Simulation summary

A (001) film of Ir2NiGe4 (~11 Å thick, indexed on the ordered crystal's axes, outermost Ir replaced by Pt) was studied in r2SCAN, where its mean density of states in a window of roughly ±0.2 eV centred on EF equals 0.390 states/eV per atom.
VHfTaC3 (I4mm) was studied in PBEsol, where its mean density of states in a window of roughly ±0.2 eV centred on EF equals 0.467 states/eV per atom, its Hill shear modulus equals 206.4 GPa, its Young's modulus (Voigt–Reuss–Hill average) equals 501.5 GPa, its second-order elastic constant C11 equals 559.6 GPa, its second-order elastic constant C12 equals 202.3 GPa and its second-order elastic constant C13 equals 118.7 GPa.
Within LDA, the (10-10) ScRuIn surface (P-62m) (slab thickness = 10.9 Å) is found to have a mean density of states in a window of roughly ±0.2 eV centred on EF of 0.704 states/eV per atom.
A (010) film of TaPd6Cu5 (~12 Å thick ({110} of the parent tetragonal lattice), outermost Cu replaced by Ni) was studied in PBEsol (remark: doubtful), where its mean density of states in a window of roughly ±0.2 eV centred on EF equals 0.739 states/eV per atom and its largest atomic spin magnetic moment equals 0.452 Bohr magnetons.
the (10-10) MgSc3In2 surface (P-3m1) (slab thickness = 4.3 Å) was studied in r2SCAN+D3(BJ), where its mean density of states in a window of roughly ±0.2 eV centred on EF equals 0.997 states/eV per atom.
A (001) film of NbRhPt3 (~8 Å thick ({110} of the parent tetragonal lattice)) was studied in HSEsol, where its mean density of states in a window of roughly ±0.2 eV centred on EF equals 0.504 states/eV per atom.
Within PBEsol, the (110) Zr6N5 surface (C2/m) (slab thickness = 9.3 Å) is found to have a mean density of states in a window of roughly ±0.2 eV centred on EF of 0.482 states/eV per atom.
Within r2SCAN, LiMgPtSb (F-43m) is found to have a mean density of states in a window of roughly ±0.2 eV centred on EF of 0.089 states/eV per atom.
Within mBEEF, the (110) YSc2Cu surface (Cmcm) (slab thickness = 4.2 Å) is found to have a mean density of states in a window of roughly ±0.2 eV centred on EF of 1.554 states/eV per atom.
the (100) Y4SiGeS2 surface (I-4m2) (slab thickness = 8.5 Å) was studied in optB88-vdW, where its mean density of states in a window of roughly ±0.2 eV centred on EF equals 0.255 states/eV per atom.
CaLaPt4In2 (P-6m2) was studied in PBEsol, where its mean density of states in a window of roughly ±0.2 eV centred on EF equals 0.419 states/eV per atom.
Within vdW-DF3-opt1, CaInF6 (Fm-3m) is found to have a mean density of states in a window of roughly ±0.2 eV centred on EF of 1.700 states/eV per atom.